crystal	symmetry	method	remark	aggregate shear-wave velocity VS [km s⁻¹]	Debye temperature from elastic constants [K]
Sr8RuIrO12	R-3	SevenNet-l3i5 (machine-learned potential)	-	2.690	360.9
Al2B6P2Sb5As	Cm, #8	PET-MAD-S 1.6 (machine-learned potential)	-	3.477	436.1
Hf3ZrNi4Ga2Sb2	C2, #5	SevenNet-l3i5 (machine-learned potential)	-	2.015	256.2
Ti8AgAuGa6	I4/mmm, #139	MACE-MPA-0 (machine-learned potential)	-	2.967	390.4
Mg6ZnInGa	P-62c, #190	SevenNet-0 (machine-learned potential)	-	1.622	197.6
Y5ScIn2N2	I4/mmm, #139	PET-MAD-S 1.6 (machine-learned potential)	-	3.238	381.8
In3Ga3P2As4	Pm, #6	optPBE-vdW	-	2.506	280.4
Ti2NbCo4Ge4	Immm, #71	MACE-MPA-0 (machine-learned potential)	-	3.225	446.9
Ti4SiCN	Cmc21, #36	PET-OMAD-S (machine-learned potential)	-	4.777	687.6
SrNiSn2Pb	Imm2, #44	PET-OMat-S (machine-learned potential)	-	1.507	170.0
Sn6Te3SeS4	P1, #1	PET-OMat-S (machine-learned potential)	-	1.371	147.2
PdPt3Te3Se5	R3	MACE-MPA-0 (machine-learned potential)	-	1.736	207.8
Bi3SbGe2O10	P1, #1	MACE-MPA-0+D3(BJ) (machine-learned potential)	-	2.321	313.0
CdZnHg2Se3Te	Cm, #8	r2SCAN meta-GGA	-	1.571	171.2
Ti2NbCo8Al	Fmmm, #69	SevenNet-0 (machine-learned potential)	-	2.571	375.5
Ba4Pt4Ga6SnPb	P1, #1	PET-OMAD-S (machine-learned potential)	-	1.656	191.2
Zr2Ir2AlGa3	Cm, #8	SevenNet-l3i5 (machine-learned potential)	-	1.255	165.4
ZnAlGaSe4	Imma, #74	MACE-MPA-0+D3(BJ) (machine-learned potential)	-	2.393	288.4
Mg3Zn4Cd2Se9	Cm, #8	PET-MAD-S 1.6 (machine-learned potential)	-	2.142	243.8
Fe3Co3NiPt	C2/m, #12	EAM (force field)	-	2.110	313.9
Cd4FeOTe2Se2	C2, #5	SevenNet-l3i5 (machine-learned potential)	-	1.399	155.8
Hf6MnAsP	P-6	MACE-MPA-0 (machine-learned potential)	-	2.079	262.7
Rh7Co2	P-31m, #162	DFT (PBEsol)	not the ground state	3.574	503.8
Rb2CaZn2Se3S	Cm, #8	SevenNet-0 (machine-learned potential)	-	1.688	183.8